First-principles data

According to PET-MAD-S 1.6 (machine-learned potential), Sn2CuAu [R3, No. 146] has a B0 of 83 GPa.
At the EAM (force field) level, Fe3PtNi2 [C2/m, No. 12] shows a B0 of 169 GPa.
According to GGA-PBE, Al2RhRu [P4/mmm, No. 123] has a B0 of 199 GPa.
At the SevenNet-0 (machine-learned potential) level, NbYO4 [P2/c, No. 13] shows a B0 of 134 GPa.